First-principles data

formula; system; method; remark; ΔΔE_TS (covered − clean, each vs. gas phase) [eV]
surface step (CH3)2NNH2* → N(CH3)2* + NH2* on Rh (111) precovered by 1.9 (Cp) per nm²; 1.57 nm² cell; rev-vdW-DF2; "this method missed its lab check on clean surfaces' barriers; the clean surface's cell may differ in width"; 0.37
the reaction H2O* + Cl* → HCl* + OH* on Mo(110) precovered with 5.3 Cl per nm²; 1.12 nm² cell; optB88-vdW//rev-vdW-DF2; "the same calculation in rev-vdW-DF2 missed its lab check on clean surfaces' barriers; the saddle has no imaginary mode on a rigid slab; the layer rearranges into a higher form than its reference, and a lower one may exist; the clean surface's value is doubtful"; 0.29
reaction Ru(CH2CHCHCH2)(PhEt)* → Ru(CH2CHCHCH)(PhEt)* + H* on Ru(10-15) precovered with 5.9 NH per nm²; 1.69 nm² cell, PhEt: ethylbenzene; r²SCAN+rVV10//rev-vdW-DF2; "the same calculation in rev-vdW-DF2 missed its lab check on clean surfaces' barriers; the layer rearranges into a higher form than its reference, and a lower one may exist; the search may have missed a lower arrangement of the layer; it binds differently on the clean surface"; 1.87